Within r²SCAN+rVV10, a free-standing (100) film of 6 cation layers cut from θ (C2/m) Al2O3 (indexed on a 11.8 × 2.9 × 5.6 Å cell, 2×1 cell, with 2 HCl taken up on each face per 33 Å² cell) (remark: not checked against measurements) is found to have an average cation Bader charge in cation layer 1 from the surface (averaged over both surfaces) of 2.50 e, an average cation Bader charge in cation layer 2 from the surface (averaged over both surfaces) of 2.50 e and an average cation Bader charge in cation layer 3 from the surface (averaged over both surfaces) of 2.50 e. Within DFT (PBEsol), an isolated 1.22 nm thick (111) slab of CoAl (Pm-3m, cubic) (15 atomic layers, symmetric Al termination) (remark: this method missed its lab check on elements' work functions) is found to have a work function Φ of 4.60 eV. A Zn atom (with a share of the trapped electrons; neighbours O at 1.93, 2.05 and 2.06 Å; nearest metal Zn at 2.50 Å; 3.02 Å from the defect) at interstitial H (charge -1; as a hydroxyl; nearest metals Ga at 2.3 Å, Zn at 2.4 Å, Zn at 2.5 Å, Zn at 2.6 Å and Zn at 2.6 Å) in a-In–Ga–Zn–O with cation ratio In:Ga:Zn = 1:3:6 was studied in LAK on r²SCAN geometries (remark: such values missed their lab check; a learned potential made the glass; metals trap two of the electrons, and in HSE06 such forms are almost never as stable as charge +1; includes a lasting rearrangement of the glass), where its ⁶⁷Zn NQCC (C_Q) equals 14.1 MHz and its electric field gradient asymmetry parameter equals 0.36. Within r²SCAN+rVV10, the band of the antisymmetric Mo-F stretch of F bonded to Mo (mixed with the wag of NH2 bonded to Si; motion of the slab's own bonds; 5 modes per cell) at the reacting site before the step N-MoF5* + N2H4 → N-MoF4(NHNH2)* + HF (earlier: MoF6 binds at N-H and loses F as HF; one surface proton had also moved) on β-phase Si3N4 (0001) surface with areal densities of 6.0 NH2/nm² and 6.0 NH/nm² (1.5 nm² supercell) (remark: such values missed their lab check in r2SCAN+rVV10; less sure, as it couples to atoms that were held) is found to have a harmonic wavenumber of the lowest mode in the band of 527 cm^-1, a max. harmonic freq. in the band of 617 cm^-1, a harmonic IR band position for out-of-plane polarization of 573 cm^-1 and a harmonic wavenumber ν̃ probed by an in-plane electric field of 545 cm^-1. Within TASK, a C dangling bond (backed by three Si) with added OH near the interface of SiO2 on the polar faces of 4H-SiC (distance from interface 2 0.9 Å, within 4H-SiC, (000-1) C-face in contact with SiO2) (remark: one site in one model; shallow levels aren't counted; a lower structure may be missing) is found to have a lowest-energy charge state throughout the 4H-SiC gap of 0.00 e. Within transition-state theory on r²SCAN+rVV10, HfI4 adsorbed on a full inhibitor layer of acetic acid (bound by AcOH → C2H3O2* + ½ H2; 7.6 per nm²) on bare Ru(0001) (1.57 nm² cell, gas at 10 Pa) (remark: not checked against measurements; with estimated vibrations) is found to have a log10 of the equilibrium fractional coverage of the molecular (non-dissociated) precursor state at 250 °C, ignoring its reactions of -10.3. Within rev-vdW-DF2 on r²SCAN+rVV10 geometries, one Sr atom on free-standing monolayer 1H-MoS2 with two neighbouring S vacancies in the upper face (remark: the same calculation in r2SCAN+rVV10 missed its lab check) is found to have a binding energy at the most stable site, relative to the free atom (positive = bound) of 3.81 eV, a ΔE_TS for atom permeation, referenced to the gas-phase atom of 4.03 eV, an energy of the lowest-energy site referenced to the adatom on the pristine sheet of -2.63 eV and a saddle-point energy for permeation through the sheet, relative to an adatom on the pristine sheet of 5.21 eV. Within r²SCAN+rVV10, the reaction SnCl2* + F* + SiCl4(g) → SnCl3* + SiFCl3(g) at a top Sn atom (originally bonded to 5 O and 1 F) on rutile SnO2(110) fluorinated to a coverage of 9.3 F atoms/nm² (surface unit cell of 1.29 nm²) (remark: not checked against measurements; a state may be metastable; sensitive to the slab's thickness) is found to have a ligand-uptake reaction energy of -0.59 eV. Within PBEsol ΔSCF on r²SCAN geometries, a Ti atom (bonded to 5 N at 2.00 to 2.13 Å and 1 F at 2.17 Å; bonded to the added F; 4.1 Å into the electrode from the electrode's outer plane) at interstitial F (2.3 Å into the electrode from the electrode's outer plane) in a stack of sandwich of non-crystalline HfO2 between TiN(001) slabs (oxygen content raised by 5.2 atoms per nm²) (remark: atoms' shifts narrowly missed their lab check; one small model of the interface; the stack has a lower, rebuilt form; includes a wider rearrangement of the stack; atoms move off their sites; a lower structure may be missing) is found to have a Ti 2p core-level shift (CLS) referenced to the same atom in the defect-free cell of -0.09 eV, a Ti 2p ΔBE, initial-state part (with defect minus without, same atom) of -0.07 eV and a core-hole screening contribution to the Ti 2p shift with respect to the same atom in the absence of the defect of -0.02 eV. Within ωB97M-V//ωB97X-D3(BJ), the gas-phase dissociation InCl3(NMe3)⁻ → InCl2(NMe3)⁻ + Cl (remark: not checked against measurements) is found to have an energy of dissociation at 0 K of 2.81 eV. Within r²SCAN+rVV10, a short-circuited metal-ferroelectric-metal capacitor of P4mm BaTiO3(001) with SrO-terminated SrVO3(001) as the metal (17 cation planes thick, ending in TiO2, cubic perovskite SrVO3 strained to fit the film, abrupt single-domain model, at the interface that the polarization points away from) (remark: not checked against measurements) is found to have an interfacial Ti–O contact density (Ti in the film, O in the electrode) of 6.4 per nm², a shortest Ti(film)–O(electrode) distance of 2.03 Å, an average Ti–O contact length (Ti in the film, O in the electrode) of 2.03 Å, an interfacial O–Sr contact density (O in the film, Sr in the electrode) of 25.4 per nm², a shortest O(film)–Sr(electrode) distance of 2.69 Å and an average O–Sr contact length (O in the film, Sr in the electrode) of 2.69 Å. Within DD-PBE0, the molecular H2 interstitial defect in a-InGaZnO4 cooled at a rate of 270 K ps⁻¹ (remark: a learned potential made the glass; not checked against measurements) is found to have a standard deviation of the lowest single-hop H2 migration barrier over void-adjacent sites in charge state 0 of 0.48 eV and a SD of min. single-hop barrier over void-adjacent sites (H2 → metal-bound H + OH, charge 0) of 0.15 eV. One He atom in fluorosilicate glass (SiOF) with 7% F (modelled as Si36F8O68) (at one cell's bottleneck, in a ring of 11 Si and 11 O atoms, centred 2.21 Å from the nearest atom of the undisturbed glass, closest contact He to O 2.42 Å) was studied in PBE0-D3(BJ) on r²SCAN+rVV10 geometries (remark: not checked against measurements; the glass is a bond-switching model), where its permeation barrier (highest point on the lowest-barrier path through the glass, relative to the free gas) equals 0.16 eV and its overall diffusion barrier along the optimal minimum-energy path (MEP) through the glass, referenced to the lowest-energy site equals 0.21 eV. Within harmonic transition-state theory on r²SCAN+rVV10//rev-vdW-DF2, the reaction Ti(CH3)2Cp2* → Ti(CH2)(CH3)Cp2* + H* on Al-terminated Al3Ti(110) (remark: the same calculation in rev-vdW-DF2 missed its lab check on barriers; it probably has a faster way to split) is found to have a log₁₀ of the forward rate constant k_f (s⁻¹) at 200 °C of 1.5, a log₁₀ of the forward rate constant k_f (s⁻¹) at 300 °C of 3.4, a log₁₀ of the forward rate constant k_f (s⁻¹) at 400 °C of 4.8, a base-10 logarithm of the per-site reverse rate constant in s⁻¹ at 300 °C and unit coverages of 1.3 and a log10 of the fraction of gas-phase collisions with the surface that lead to reaction at 300 °C of -8.4. a 4-atom Cu cluster on θ-TaN(0001) with a full layer of NH in the sites of the next N (most favorable adsorption geometry found, cluster unreacted with the surface) was studied in r²SCAN+rVV10 (remark: this method missed its lab check; the program warned about an electronic state; the slab's magnetism may be an artefact; an idealized termination), where its energy per atom to break the cluster up completely into isolated adatoms on the surface equals 0.46 eV, its ΔE for detaching one adatom to infinite separation on the surface equals 0.58 eV, its E_f/atom, referenced to the bulk metal equals 1.69 eV, its per-atom atomization energy of the supported cluster, to free atoms and the bare surface equals 2.45 eV and its fragmentation energy into adsorbed clusters of 2 and 2 atoms equals 1.85 eV. Within RPBE on rescaled r²SCAN geometries, a free-standing [0001] NW (diameter 0.48 nm) of VSi2 (P6222, hexagonal) (9 atoms per unit cell, composition V3Si6) (remark: this method missed its lab check on elements' work functions; partly reconstructed from the ideal cut) is found to have a work function Φ of 4.27 eV. The band of the scissor of GeH2 bonded to Ge (mixed with the scissor of GeH2 bonded to Ge and Si; one mode per cell) at the reacting site after the step Ge2H6(g) → Ge2H5* + H* (at neighbouring atoms of two dimers in one row (bare Si and bare Si)) on silicon (001) (clean, 2x1 reconstruction) (2.4 nm² supercell) was studied in DFT (PBEsol) (remark: the product may have lower forms), where its harmonic frequency equals 793 cm^-1. Within rev-vdW-DF2, outward diffusive transport of O at the mixed Al–Sc termination of Al3Sc(111) (10.3 O/nm² adlayer (9/cell), weakest-bound atom, 2.15–4.3 Å deep → subsurface ≤ 2.15 Å deep, most stable site of each range, rest on the surface) (remark: not checked against measurements; the layer reconstructs the surface, and other reconstructions may be lower; a lower minimum on the inner side makes the barrier from there higher) is found to have an overall energy barrier without zero-point correction of 0.35 eV, a zero-point energy (ZPE) contribution to the activation barrier of -0.03 eV and a prefactor of the rate constant at 300 °C of 9.2e+12 s⁻¹. the formation of SiI2* and iPr-amd* from SiI2N(C(CH3)(NCH(CH3)2))(CH(CH3)2)* on the NiSi(111) surface terminated by Ni and Si atoms (iPr-amd: N,N'-diisopropylacetamidinate) was studied in rev-vdW-DF2 (remark: this method missed its lab check; close to its periodic image, so may depend on the cell's size; further bonds break past the saddle), where its E_TS − E_IS, with the adsorbed reactant as initial state equals 0.85 eV. H2O adsorbed on a full inhibitor layer of (dimethylamino)trimethylsilane (bound by SiMe3(NMe2) + H* → SiC3H9* + C2H7N; 2.8 per nm²) on amorphous SiO2 surface bearing 4.1 OH groups per nm² (1.45 nm² surface unit cell) was studied in r²SCAN+rVV10 (remark: this method missed its lab check on layers' densities and losses; one patch of a glass that a learned potential made; the slab has a lower form), where its adsorption energy for molecular (undissociated) adsorption, negative if favorable equals -0.58 eV. Cl substituting for Ni at the metastable form of the coincidence interface of NiAl(110) with N-terminated wurtzite AlN(000-1) (substituting for Ni 1.1 Å from the interface plane, one solute atom per 0.93 nm², matched at 8:11 surface cells, rotated by 12.4°, AlN strained by 3.7% and -2.7%) was studied in r2SCAN meta-GGA (remark: not checked against measurements; an idealized interface, with no sites tried inside the AlN; the clean interface may be only metastable), where its E_seg relative to a substitutional site in bulk NiAl (negative if bound) equals -3.02 eV. Within DD-RSH-CAM, interstitial Co in zinc-blende GeSi (F-43m) (remark: this charge state isn't settled) is found to have a Co–Si nearest-neighbour bond length for charge +1 of 2.43 Å. Within RPBE, interstitial F at the Σ9 (221)[1-10] symmetric tilt grain boundary in CsCl-type NiAl (1.35 solute atoms per nm²) (remark: not checked against measurements; a lower structure may exist) is found to have a ΔE_seg, most stable site, referenced to the like site in bulk NiAl (negative for binding) of -2.11 eV. Within r2SCAN meta-GGA, Sr5Al9 (R-3m, rhombohedral) (at the r2SCAN equilibrium geometry) is found to have a ⟨v_F⟩ of 5.24 ×10⁵ m/s.